According to r²SCAN, a Zn atom (bonded to 4 O; 3.60 Å from the defect) at an O vacancy (charge 0; the missing O was bonded to 1 Ga and 2 Zn; nearest metals Zn at 1.8 Å, Zn at 2.4 Å, Ga at 3.5 Å, Zn at 3.6 Å and Zn at 3.6 Å) in amorphous InGaZnO4 (remark: such values missed their lab check; a learned potential made the glass; it may ionize in a larger cell; includes a lasting rearrangement of the glass; the sign means little, as η is near 1) has a C_Q (e²qQ/h) of ⁶⁷Zn of 42.5 MHz and a ηQ of 0.98.